Compound & Space group & System & expt. & Theory & Remark & Surface energy σ [J m-2] \\
\hline
PtSnTe₄ & C2/m, No. 12 & (100) facet, slab thickness = 5.5 Å & - & DFT-PBEsol & - & 0.15 \\
SnAuLi₂ & F4̄3m, No. 216 & (110) facet, slab thickness = 6.8 Å & - & PBE+D3 & doubtful: it includes the strain energy of another functional's geometry & 1.11 \\
beta-WP₂ & - & (100) facet, slab thickness = 9.5 Å & - & DFT-PBE & doubtful: it includes the strain energy of another functional's geometry & 2.34 \\
WZ GaAs & - & (112̄0) facet, slab thickness = 6.1 Å & GaAs (F-43m): surface energy 0.73 J/m² (single crystal, (110) face, indentation bend fracture) & MACE-MPA-0 (machine-learned potential) & - & 0.51 \\
ZnMgSSe & P3m1, No. 156 & (112̄0) facet, slab thickness = 4.0 Å & - & DFT-PBEsol & - & 0.40 \\
Mo₃WTa & Cm, No. 8 & (010) facet, slab thickness = 8.9 Å & - & EAM (force field) & - & 2.24 \\
MgCaSi & Pnma, No. 62 & (010) facet, slab thickness = 11.0 Å & - & DFT-r2SCAN & doubtful: it includes the strain energy of another functional's geometry & 1.10 \\
Re₃N & P6̄m2, No. 187 & (112̄0) facet, slab thickness = 8.4 Å & - & PET-OMAD-S (machine-learned potential) & - & 3.70 \\
t-HfO₂ & - & (100) facet, slab thickness = 21.6 Å & - & PET-MAD-S 1.6 (machine-learned potential) & - & 1.32 \\
AgCuAl3 & P3m1 & (11-20) surface, 8.4 Å film & - & DFT-PBEsol & - & 0.97 \\
rock-salt RbCl & Fm-3m & (001) surface, 10.0 Å film & - & DFT-PBE & - & 0.10 \\
ordered AlP₀.₈As₀.₂ & I4̄, No. 82 & (100) facet, slab thickness = 4.4 Å & - & SevenNet-0 (machine-learned potential) & - & 1.05 \\
orthorhombic PdS₂ & Pbca, No. 61 & (010) facet, slab thickness = 11.2 Å & - & r2SCAN+rVV10 & - & 0.89 \\
NbWSi₄ & I4₁/amd, No. 141 & (001) facet, slab thickness = 8.0 Å & - & DFT-PBE & doubtful: it includes the strain energy of another functional's geometry & 2.18 \\
Al₃As₂Sb & P3m1, No. 156 & (112̄0) facet, slab thickness = 10.3 Å & - & PET-OMat-S (machine-learned potential) & - & 0.58 \\
ordered W₀.₅Mo₀.₅ & Cmmm, No. 65 & (010) facet, slab thickness = 9.0 Å & - & EAM (force field) & - & 2.36 \\
AlCo₂Cr & Fm3̄m, No. 225 & (110) facet, slab thickness = 8.0 Å & - & DFT-PBEsol & doubtful & 2.55 \\
rutile SnO₂ & P4₂/mnm, No. 136 & (101) facet, slab thickness = 10.8 Å & - & SevenNet-l3i5 (machine-learned potential) & - & 1.40 \\
alpha-ZrSi & Pnma, No. 62 & (001) facet, slab thickness = 5.3 Å & - & DFT-PBEsol & - & 2.49 \\
Ni₃Pd & P2₁/m, No. 11 & (010) facet, slab thickness = 5.4 Å & - & DFT-PBEsol & - & 2.30 \\
AlLiPI & R3m, No. 160 & (112̄0) facet, slab thickness = 6.3 Å & - & WC & doubtful: it includes the strain energy of another functional's geometry & -0.21 \\
ordered Ga₀.₈Al₀.₂As & I4̄, No. 82 & (100) facet, slab thickness = 18.2 Å & - & DFT-PBE & - & 0.88 \\
NiCoBeGe & F4̄3m, No. 216 & (110) facet, slab thickness = 3.9 Å & - & DFT-PBEsol & - & 1.77 \\
Au & Fm-3m & (001) surface, 14.6 Å film & Au (Fm-3m): mean surface energy 1.41 J/m² (near melting point) & PBE+D3(BJ) & doubtful: it includes the strain energy of another functional's geometry & 1.53 \\
ordered Sn₀.₅Si₀.₅C & P6₃mc, No. 186 & (101̄0) facet, slab thickness = 14.5 Å & - & PBE+D3(BJ) & doubtful: it includes the strain energy of another functional's geometry & 1.93 \\
FeO & P4₂/mmc, No. 131 & (101) facet, slab thickness = 7.3 Å & - & DFT-PBEsol & not the ground state; doubtful & 0.93 \\
HfTiN2 & P4/nmm & (100) surface, 9.4 Å film & - & DFT-PBE & - & 2.48 \\
NiIrSi₂ & Pmm2, No. 25 & (110) facet, slab thickness = 8.9 Å & - & RPBE & doubtful: it includes the strain energy of another functional's geometry & 1.01 \\
VTa & Cmmm, No. 65 & (100) facet, slab thickness = 9.6 Å & - & SCAN & doubtful: it includes the strain energy of another functional's geometry & 2.55 \\
AgAl3 & C2/m & (010) surface, 5.9 Å film & - & SevenNet-0 (machine-learned potential) & - & 0.65 \\
ordered In₀.₅Ga₀.₅Sb & Cm, No. 8 & (010) facet, slab thickness = 8.7 Å & - & DFT-PBE & - & 0.30 \\
tetragonal HfH₂ & - & (100) facet, slab thickness = 5.2 Å & - & PET-MAD-S 1.6 (machine-learned potential) & - & 2.07 \\